First-principles data

Calculations on a (001) film of TiSi2 (about 11 Å thick, with V for the outermost Ti) with DFT-LDA yield a density of states within about 0.2 eV of the Fermi level of 0.612 states/eV per atom. With DFT (PBEsol), we obtain for a (11-20)-oriented surface of hexagonal TaPbSe₂ (#187) (d_slab = 3.4 Å) (remark: doubtful) a density of states within about 0.2 eV of the Fermi level of 0.607 states/eV per atom. With DFT (PBE), we obtain for rhombohedral Bi (remark: doubtful) a density of states within about 0.2 eV of the Fermi level of 0.044 states/eV per atom. With DFT (PBEsol), we obtain for the (010) surface of TiGeSi (C2/c) (8.4 Å film) a density of states within about 0.2 eV of the Fermi level of 0.576 states/eV per atom. Calculations on a (10-10)-oriented surface of hexagonal FeGe (d_slab = 5.7 Å) with DFT-LDA yield a density of states within about 0.2 eV of the Fermi level of 0.761 states/eV per atom, a spin polarisation near the Fermi level of -39.66 % and a largest spin moment on one atom of 2.021 μB. Calculations on rhombohedral Li₃Ga₂ (#166) with DFT (PBE) yield a density of states within about 0.2 eV of the Fermi level of 0.188 states/eV per atom. With DFT-LDA, we obtain for a (0001) film of AuAg3 (about 10 Å thick, with Mg for the outermost Ag) (remark: doubtful) a density of states within about 0.2 eV of the Fermi level of 0.301 states/eV per atom. Calculations on a 2D form of monoclinic NbWS₂Se₂ (#8) (2-layer) with r²SCAN+D3(BJ)-ATM yield a density of states within about 0.2 eV of the Fermi level of 0.484 states/eV per atom. Calculations on a sheet of Mo3SnTe8 (Pm) (1 layer) with r²SCAN+rVV10 yield a density of states within about 0.2 eV of the Fermi level of 0.387 states/eV per atom. Calculations on a (111)-oriented surface of cubic Ru₂P (#225) (d_slab = 15.8 Å) with DFT (PBEsol) yield a density of states within about 0.2 eV of the Fermi level of 1.234 states/eV per atom. Calculations on a (11-20)-oriented surface of hexagonal CoCu (#187) (d_slab = 3.7 Å) with DFT (PBE) yield a density of states within about 0.2 eV of the Fermi level of 1.071 states/eV per atom, a spin polarisation near the Fermi level of -61.67 % and a largest spin moment on one atom of 1.912 μB. Calculations on monoclinic HfSnSe₄ (#10) with r2SCAN meta-GGA yield a density of states within about 0.2 eV of the Fermi level of 0.158 states/eV per atom. With DFT-LDA, we obtain for a (110)-oriented surface of cubic Li₂PdGa (#216) (d_slab = 10.6 Å) a density of states within about 0.2 eV of the Fermi level of 0.349 states/eV per atom. With DFT (PBE), we obtain for a (001)-oriented surface of monoclinic PtCu₂Al₂ (#12) (d_slab = 13.4 Å) a density of states within about 0.2 eV of the Fermi level of 0.295 states/eV per atom. Calculations on a 2D form of monoclinic WTeSe (#6) (3-layer) with DFT-LDA (remark: doubtful) yield a density of states within about 0.2 eV of the Fermi level of 0.184 states/eV per atom. With WC, we obtain for orthorhombic PtNiGe₂ (#31) a density of states within about 0.2 eV of the Fermi level of 0.299 states/eV per atom. With PW91, we obtain for a (110)-oriented surface of tetragonal WSi₂ (#139) (d_slab = 9.1 Å) a density of states within about 0.2 eV of the Fermi level of 0.499 states/eV per atom. With DFT (PBE), we obtain for NiAs-type PtSn a density of states within about 0.2 eV of the Fermi level of 0.362 states/eV per atom and a mean Fermi velocity of 9.744 10⁵ m/s. Calculations on a (10-10)-oriented surface of rhombohedral AuAg (#166) (d_slab = 5.9 Å) with DFT (PBE) yield a density of states within about 0.2 eV of the Fermi level of 0.403 states/eV per atom. With DFT-LDA, we obtain for a (001)-oriented surface of orthorhombic Fe₂Ni₃ (#71) (d_slab = 12.6 Å) a density of states within about 0.2 eV of the Fermi level of 1.004 states/eV per atom, a spin polarisation near the Fermi level of -68.66 % and a largest spin moment on one atom of 2.680 μB. Calculations on a (10-10)-oriented surface of trigonal InAlAs₂ (#164) (d_slab = 13.3 Å) with r2SCAN meta-GGA yield a density of states within about 0.2 eV of the Fermi level of 0.397 states/eV per atom. Calculations on a 2D form of monoclinic TaWS₄ (#8) (1-layer slab) with DFT-LDA yield a density of states within about 0.2 eV of the Fermi level of 0.411 states/eV per atom. With DFT (PBEsol), we obtain for the (10-11) surface of AlB2-type NbB2 (P6/mmm) (16.6 Å film) a density of states within about 0.2 eV of the Fermi level of 0.275 states/eV per atom. With vdW-DF-cx, we obtain for NiCu2 (Immm) a density of states within about 0.2 eV of the Fermi level of 0.590 states/eV per atom and a mean Fermi velocity of 4.493 10⁵ m/s.